Computed values

Within DFT-HSE06, monoclinic (P21/c) HfO2 with Lu on 6.25% of the cation sites and Ta on 6.25% of the cation sites (stress-free, one quasi-random Hf28Lu2Ta2O64 cell) (remark: not checked against measurements) is found to have a one third of the trace of the optical dielectric tensor of 4.29.